Simulation summary

Compound, Symmetry, System, Theory, Remark, Result
alpha-Al2O3, -, "As_O defect, total magnetic moment 0 μB for q = +1 and 1 μB for q = 0", HISS, "a lower electronic state was found; one vibration describes it poorly; such barriers missed their lab check, and real ones can be far lower", "E_b,n (classical, CC diagram, q = +1 before capture) 0.98 eV; Marcus barrier height for electron trapping at the defect with charge +1 0.80 eV"
HfZrO4, "Pc, monoclinic", "C_O defect, at an O site coordinated by 2 Hf and 2 Zr (mean distance 2.19 Å), magnetic moment 1 μB in charge state +5 and 0 μB in charge state +4", hybrid DFT (HSE06), "it has rearranged away from the named sites; one charge is never the lowest (negative U); an unsure charge correction; a lower structure may be missing; the host also self-traps holes; such barriers missed their lab check, and real ones can be far lower", classical barrier for hole capture at charge state +4 (configuration-coordinate diagram) 0.01 eV; Marcus activation energy for hole capture by the defect in charge state +4 0.01 eV
β-Ga2O3, "C2/m, monoclinic", "Sr_Ga defect, 6-coordinate Ga site, mean Ga–O bond length 2.00 Å, spin-only moments 2 μB (charge +1) and 1 μB (charge 0), charge 0 in a higher-lying local minimum", DD-r²SCAN, "the same atoms are lower as another defect; the host also self-traps holes; from an extrapolated curve; such barriers missed their lab check, and real ones can be far lower", classical barrier for hole capture at charge state 0 (configuration-coordinate diagram) 0.01 eV
Si, -, "O_i-Zn_Si complex, spin-polarized, total moment 0 μB at charge state 0 and 1 μB at charge state -1, not the lowest-energy structure but a metastable one at charge state 0", DFT (r2SCAN), "from an extrapolated curve; such barriers missed their lab check, and real ones can be far lower", "E_b,n (classical, CC diagram, q = 0 before capture) 0.00 eV"
4H-SiC, -, "V_Si-As_Si complex, h and k Si sites, moment 2 μB for q = +1 and 3 μB for q = 0, metastable structure for q = +1", HISS, "the same atoms are lower as another defect; may be a broken-symmetry spin state; the spin is unsure; such barriers missed their lab check, and real ones can be far lower", classical barrier for hole capture at charge state 0 (configuration-coordinate diagram) 0.44 eV; Marcus activation energy for hole capture by the defect in charge state 0 0.51 eV
InGaZnO4, P2/m, "N on O's site next to Sn on Ga's site, with its cations ordered, on the O site with 2 Ga + 2 Zn neighbours at a mean 2.03 Å, net spin 1 μB at charge +1 and 0 μB at charge 0, in a metastable form at charge 0", HISS, "such barriers missed their lab check, and real ones can be far lower", "E_b,n (classical, CC diagram, q = +1 before capture) 0.13 eV; Marcus barrier height for electron trapping at the defect with charge +1 0.13 eV; classical barrier for hole capture at charge state 0 (configuration-coordinate diagram) 0.22 eV; Marcus activation energy for hole capture by the defect in charge state 0 0.11 eV"
wurtzite GaN, P63mc, "Li on Ga's site next to interstitial F, net spin 1 μB at charge -2 and 0 μB at charge -3", HISS, "the pair isn't bound at some charges; such barriers missed their lab check, and real ones can be far lower", "E_b,n (classical, CC diagram, q = -2 before capture) 0.01 eV; Marcus barrier height for electron trapping at the defect with charge -2 0.01 eV; Marcus activation energy for hole capture by the defect in charge state -3 0.67 eV"
rutile GeO2, -, "Cr_Ge defect, total magnetic moment 1 μB for q = +1 and 2 μB for q = 0", DFT (r2SCAN), "one charge would lose its carrier to a band; such barriers missed their lab check, and real ones can be far lower", "E_b,n (classical, CC diagram, q = +1 before capture) 1.10 eV"
monoclinic HfO2, -, "V_O-V_Hf complex, 3-coordinate O site, mean O–Hf bond length 2.08 Å, spin-only moments 0 μB (charge 0) and 1 μB (charge -1), charge 0 in a higher-lying local minimum", DD-r²SCAN, "a lower electronic state was found; one charge is never the lowest (negative U); the carrier changes its orbital on the way; one vibration describes it poorly; from an extrapolated curve; such barriers missed their lab check, and real ones can be far lower", "E_b,n (classical, CC diagram, q = 0 before capture) 0.00 eV"